DFT results

Compound & Symmetry & Case & Functional & Remark & Result \\
\hline
Cd$_{2}$KNaAs$_{2}$ & P4mm & - & PBEsol & without LO-TO splitting & highest-frequency Γ mode without LO–TO splitting 178 cm⁻¹ \\
C5 P4 & R3c, No. 161 & at p = 1.5 GPa & rVV10 & - & calculated minimum direct band gap 2.107 eV \\
Au1 C2 Si1 Ti4 & P$\bar{6}$m2, No. 187 & - & PET-MAD-S 1.6 (machine-learned potential) & - & ΔE$_f$ -0.84 eV/atom \\
intermetallic PdNi$_8$ & I4/mmm, No. 139 & - & vdW-DF2 & - & net magnetization 0.60 μ_B/atom \\
WSe3 & Pbcm & - & PET-OMAD-S (machine-learned potential) & - & atomic volume 38.5 Å^3/atom \\
WNb3Si3Ge & Pm & - & PET-OMat-S (machine-learned potential) & - & K$_0$ 162 GPa \\
ZnPbGeO4 & Pmc21 & - & r2SCAN & - & density of states N(E) averaged over approximately E$_F$ ± 0.4 eV 0.139 states/eV per atom \\
intermetallic ScHf$_4$Ti & Amm2, No. 38 & - & r2SCAN & - & atomic volume 21.7 Å^3/atom \\
CsLuCdBr6 & P312 & - & MACE-MPA-0 (machine-learned potential) & - & Hill-averaged shear modulus G$_H$ 5.17 GPa; isotropic Young's modulus in the Voigt–Reuss–Hill (VRH) scheme 13.47 GPa; C11 22.39 GPa; C12 9.28 GPa; C13 7.42 GPa; C33 13.22 GPa \\
potassium magnesium antimonide KMg$_4$Sb$_3$ & R$\bar{3}$m, No. 166 & ε$_{biax}$ = +3% in the (0001) plane & WC & - & atomic volume 31.4 Å^3/atom \\
Cs4Ba3SrAs2Sb2 & Fmm2 & - & r2SCAN & - & direction-averaged optical dielectric constant 5.767; direction-averaged n(0) 2.401 \\
Sr2RuH6 & Fm-3m & - & PBEsol & - & K$_0$ 53 GPa \\
calcium gallium hydride CaGaH$_5$ & P2$_1$, No. 4 & ε$_{biax}$ = +3% in the (001) plane & HSE06 & - & lowest optical phonon frequency at Γ (imaginary shown as negative) 32.12 cm⁻¹ \\
Ga1 In1 P1 Sb1 & Pmm2, No. 25 & - & PET-OMat-S (machine-learned potential) & - & atomic volume 28.2 Å^3/atom \\
cadmium telluride CdTe$_5$ & P2/m, No. 10 & - & OFR2 & - & ΔE$_f$ -0.09 eV/atom \\
intermetallic Ru$_2$Rh & P$\bar{6}$m2, No. 187 & - & PBEsol & - & density of states N(E) averaged over approximately E$_F$ ± 0.2 eV 0.929 states/eV per atom \\